Computed values

crystal, system, method, remark, O K-edge absorption onset at a cross section of 0.25 Mb [eV], centroid energy of the O K-edge absorption spectrum between 528 and 548 eV [eV], oxygen K-shell absorption peak energy Ep (only peak) [eV]
low-density a-InGaZnO₄ (ρ = 5.53 g/cm³), "mean spectrum of 64 random O atoms, undefected, smeared by 1 eV, with the energy correction that puts the ZnO peak at its measured position", r²SCAN with a full core hole, such values missed their lab check; a learned potential made the glass, 531.97, 538.56, 534.3